{"formula": "Ta7W5", "sg": "#65", "case": "Ti substituting for W (Ti(W)) (next to 7 Ta and 7 W), substituted fraction x = 1/10", "xc": "r²SCAN+SOC", "DOS within ~0.4 eV of EF [states/eV per atom]": 0.905}
{"formula": "Ru5Ta", "sg": "#15", "xc": "PBEsol", "DOS within ~0.4 eV of EF [states/eV per atom]": 0.981}
{"formula": "ClLaO2Pb(010) surface", "sg": "#11", "case": "8.2 Å slab", "xc": "HSE12", "ionization potential (IP) [eV]": 5.85}
{"formula": "Pt2Cu13", "sg": "P-1", "xc": "EAM (force field)", "Voigt–Reuss–Hill shear modulus [GPa]": 55.91, "Hill Young's modulus EH [GPa]": 147.6, "polycrystalline Poisson's ratio ν (Hill average)": 0.320, "polycrystalline longitudinal sound velocity [km/s]": 4.284, "speed of sound (shear waves, polycrystal) [km/s]": 2.204, "elastic-constant Debye temperature TD [K]": 323.7}
{"formula": "BaClO2Sb", "sg": "#63", "xc": "r2SCAN", "formation energy [eV atom⁻¹]": -2.33}
{"formula": "Se8SnV2Zr", "sg": "#5", "case": "atomically thin sheet, 2-layer", "xc": "rMS-RPBEl", "net magnetization [μB/atom]": 0.17}
{"formula": "AlBaCu2", "case": "(10-10) surface slab, thickness t ≈ 7 Å (ordered-cell indices)", "xc": "r2SCAN", "DOS within ~0.2 eV of EF [states/eV per atom]": 0.487}
{"formula": "AgCu6Ir", "sg": "#123", "case": "neutral Cu antisite on the Ir site (Cu(Ir)), supercell of 32 atoms", "xc": "HSE06", "DOS within ~0.4 eV of EF [states/eV per atom]": 0.262}
{"formula": "Pd2Pt9Sb", "sg": "#123", "case": "neutral Pt vacancy defect (Vac(Pt)) (site 2 of 4), 24-atom cell, chemical potentials of the pure elements", "xc": "BEEF-vdW", "remark": "doubtful: it includes the strain energy of another functional's geometry", "formation enthalpy [eV]": 0.61}
{"formula": "CoNaNi2O6(010) surface", "sg": "#12", "case": "12.5 Å slab", "xc": "r²SCAN+rVV10", "ionization potential (IP) [eV]": 6.02}
{"formula": "CoCu3Ni(11-20) surface", "sg": "#160", "case": "3.7 Å slab", "xc": "r2SCAN", "E_surf [J/m2]": 2.11}
{"formula": "Hf5S5Se3Te2", "sg": "#8", "case": "atomically thin sheet, 1-layer", "xc": "HSE06+D3", "ionization potential (IP) [eV]": 5.39}
{"formula": "GeIr3(101) surface", "sg": "#140", "case": "6.6 Å slab", "xc": "TM", "DOS within ~0.2 eV of EF [states/eV per atom]": 0.896}
{"formula": "Al5Mo2Ni", "sg": "#123", "case": "Re substituting for Mo (Re(Mo)) (next to 12 Al), substituted fraction x = 1/8", "xc": "PBEsol+DMFT", "largest screened d-shell local moment in the paramagnetic phase [μ_B]": 0.305, "max. instantaneous d moment [μ_B]": 1.694}
{"formula": "AmP(001) surface", "sg": "#225", "case": "14.0 Å slab", "xc": "MS-B86bl", "net magnetization [μB/atom]": 3.00}
{"formula": "AuCl6Cs2Cu(100) surface", "sg": "#139", "case": "3.6 Å slab", "xc": "PBEsol", "ionization potential (IP) [eV]": 5.32}
{"formula": "Hf4AuZnC2", "sg": "P-6m2", "case": "neutral Zn-on-Hf antisite (site 1 of 2), 32-atom cell, from the pure elements", "xc": "r2SCAN", "formation enthalpy [eV]": 2.92}
{"formula": "NbRh", "sg": "#123", "case": "Bi substituting for Nb (Bi(Nb)), substituted fraction x = 1/16", "xc": "HSE06", "DOS within ~0.4 eV of EF [states/eV per atom]": 0.651}
{"formula": "BaLaTe2", "sg": "R3m", "case": "Ca substituting for Ba, 1 in 7", "xc": "MS-PBEl", "DOS within ~0.4 eV of EF [states/eV per atom]": 0.513}
{"formula": "ordered GaP0.75Sb0.25(010) surface", "sg": "#8", "case": "7.9 Å slab", "xc": "vdW-DF3-opt1", "ionization potential (IP) [eV]": 5.26}
{"formula": "CrGeMn2S6", "sg": "#146", "case": "neutral Cu interstitial (Cu(i)), 30-atom cell, chemical potentials of the pure elements", "xc": "MACE-MPA-0 (machine-learned potential)", "formation enthalpy [eV]": 0.30}
{"formula": "Cd3S2Se3Zn2(11-20) surface", "sg": "#160", "case": "8.2 Å slab", "xc": "HSEsol", "ionization potential (IP) [eV]": 6.44}
{"formula": "GeHf2Nb(110) surface", "sg": "#123", "case": "7.4 Å slab", "xc": "PBEsol", "work function φ [eV]": 4.38}
{"formula": "La2Pt2Ge3", "sg": "P21/m", "case": "Y substituting for La (9-fold site), 1 in 8", "xc": "r²SCAN-L", "DOS within ~0.4 eV of EF [states/eV per atom]": 0.419}
{"formula": "H2ILa", "sg": "#166", "case": "atomically thin sheet, 1-layer", "xc": "r²SCAN+rVV10", "ionization potential (IP) [eV]": 6.34}
{"formula": "CrCu8(110) surface", "sg": "#139", "case": "10.8 Å slab", "xc": "HSE06", "work function φ [eV]": 4.27}
{"formula": "L12 Pt3Sn", "sg": "Pm-3m", "case": "Al substituting for Pt, 1 in 24", "xc": "LDA", "DOS within ~0.4 eV of EF [states/eV per atom]": 0.389}
{"formula": "Sc3Te4(110) surface", "sg": "#12", "case": "11.6 Å slab", "xc": "SOGGA", "remark": "doubtful: it includes the strain energy of another functional's geometry", "E_surf [J/m2]": 0.68}
{"formula": "AlB2As3", "sg": "P3m1", "case": "neutral As-on-Al antisite, 54-atom cell, from the pure elements", "xc": "r2SCAN", "formation enthalpy [eV]": 2.23}
{"formula": "Al4Ru5Ta", "sg": "#123", "xc": "r²SCAN+SOC", "DOS within ~0.4 eV of EF [states/eV per atom]": 0.508}
{"formula": "Ni3Ta(10-10) surface", "sg": "#194", "case": "8.8 Å slab", "xc": "TASK", "DOS within ~0.2 eV of EF [states/eV per atom]": 0.425}
{"formula": "4Hb-TaSe2", "sg": "P63/mmc", "xc": "SCAN+rVV10", "DOS within ~0.4 eV of EF [states/eV per atom]": 0.528}